Simulation summary

We ran HSE06+SOC on MoO3 (space group Cmcm) and found that its equilibrium electron-hole pair density of the undoped crystal at 600 K is 4.6e+15 cm^-3 and its equilibrium electron-hole pair density of the undoped crystal at 900 K is 2.6e+17 cm^-3.
When MoTe$_2$ (space group P$\bar{6}$m2, hexagonal) is calculated with HSE06+SOC, the equilibrium electron-hole pair density of the undoped crystal at 600 K is 2.2e+15 cm^-3 and the equilibrium electron-hole pair density of the undoped crystal at 900 K is 2.2e+17 cm^-3.
When BiZnInS4 (space group Imma) is calculated with HSE06+SOC, the equilibrium electron-hole pair density of the undoped crystal at 900 K is 4.8e+16 cm^-3.
When D024 ZrPt3 (space group P63/mmc) is calculated with r2SCAN+SOC (remark: The undoped crystal's own electrons and holes change the coefficient by 10 μV/K or more up to 10²⁰ per cm³ at 300 K, up to 10²¹ at 600 K and up to 10²¹ at 900 K, and the second set's often at heavier doping and lower temperature too. Those values, of which some even have their sign reversed, hang on the overlap, and on giving electrons and holes the same relaxation time. HSE06 gives these bands no gap), the equilibrium electron-hole pair density of the undoped crystal at 300 K is 5.2e+20 cm^-3, the equilibrium electron-hole pair density of the undoped crystal at 600 K is 5.6e+20 cm^-3 and the equilibrium electron-hole pair density of the undoped crystal at 900 K is 6.6e+20 cm^-3.
When Y$_3$GaC (space group Pm$\bar{3}$m, cubic) is calculated with r2SCAN+SOC (remark: The undoped crystal's own electrons and holes change the coefficient by 10 μV/K or more up to 10²⁰ per cm³ at 300 K, up to 10²⁰ at 600 K and up to 10²¹ at 900 K, and the second set's often at heavier doping and lower temperature too. Those values, of which some even have their sign reversed, hang on the overlap, and on giving electrons and holes the same relaxation time. r2SCAN can close a real gap. HSE06 gives these bands no gap), the equilibrium electron-hole pair density of the undoped crystal at 300 K is 6.4e+19 cm^-3, the equilibrium electron-hole pair density of the undoped crystal at 600 K is 1.3e+20 cm^-3 and the equilibrium electron-hole pair density of the undoped crystal at 900 K is 2.5e+20 cm^-3.
When ScAlCO (space group P63mc) is calculated with r2SCAN+SOC, the equilibrium electron-hole pair density of the undoped crystal at 900 K is 2.4e+16 cm^-3.
We ran HSE06+SOC on Y4TiO4Se4 (space group C2/m) and found that its equilibrium electron-hole pair density of the undoped crystal at 600 K is 1.8e+15 cm^-3 and its equilibrium electron-hole pair density of the undoped crystal at 900 K is 1.7e+17 cm^-3.
When B20 PtAl (space group P213) is calculated with r2SCAN+SOC (remark: The undoped crystal's own electrons and holes change the coefficient by 10 μV/K or more up to 10²¹ per cm³ at 300 K, up to 10²¹ at 600 K and up to 10²¹ at 900 K, and the second set's often at heavier doping and lower temperature too. Those values hang on the overlap, and on giving electrons and holes the same relaxation time. HSE06 gives these bands no gap), the equilibrium electron-hole pair density of the undoped crystal at 300 K is 8.4e+20 cm^-3, the equilibrium electron-hole pair density of the undoped crystal at 600 K is 9.1e+20 cm^-3 and the equilibrium electron-hole pair density of the undoped crystal at 900 K is 1e+21 cm^-3.